DFT results

DFT-PBEsol predicts that Ga₃AlN₃Sb in Cm ((001)-plane biaxial strain: -2.4%) has a lowest optical-branch frequency at the BZ center (negative for an imaginary mode) of 109.5 cm⁻¹.
DFT-PBEsol predicts that ScRhTe in F-43m ((001)-plane biaxial strain: +0.75%) has a lowest optical-branch frequency at the BZ center (negative for an imaginary mode) of 174.1 cm⁻¹.
hybrid DFT (HSE06) gives Sr₂ScAg₃ in P4/mmm a lowest optical-branch frequency at the BZ center (negative for an imaginary mode) of 47.34 cm⁻¹.
DFT-PBEsol gives Li₂RaGeSe₄ in I-42m ((001)-plane biaxial strain: +0.8%) a lowest optical-branch frequency at the BZ center (negative for an imaginary mode) of 52.85 cm⁻¹.
PET-OMAD-S (machine-learned potential) predicts that Ta₅V₂ in R-3m has a lowest optical-branch frequency at the BZ center (negative for an imaginary mode) of 75.83 cm⁻¹.
DFT-PBEsol gives CsNaS in P4₂/mmc a lowest optical-branch frequency at the BZ center (negative for an imaginary mode) of -105.7 cm⁻¹, a mean electronic dielectric constant ε∞ of 3.835 and a static refractive index n(0) averaged over directions of 1.958.
HSE12 gives MgScTi in P3m1 a lowest optical-branch frequency at the BZ center (negative for an imaginary mode) of 100.2 cm⁻¹.
Stillinger-Weber (force field) gives Cd3ZnS4 in I-42m a lowest optical-branch frequency at the BZ center (negative for an imaginary mode) of 132.8 cm⁻¹.